Computed values

We ran r²SCAN+rVV10//rev-vdW-DF2 on atomic F adsorbed on Si-terminated TaSi2(10-12) precovered with 15.7 Si per nm² (1.53 nm² cell) (remark: the same calculation in rev-vdW-DF2 missed its lab check on clean surfaces; the layer has a lower arrangement that the search missed; the layer is metastable) and found that its adsorption energy (negative if bound) is -5.49 eV. We ran rev-vdW-DF2 on an ordered monolayer of the amine C10H6F17N (R-NH2 → RNH2*, R = 1H,1H,2H,2H-perfluorodecyl) on bare (111)-oriented nickel surface (remark: this kind of calculation missed its lab check) and found that its packing density with the lowest energy per molecule (out of 2.4, 2.75 and 3.21) is 2.40 molecules/nm².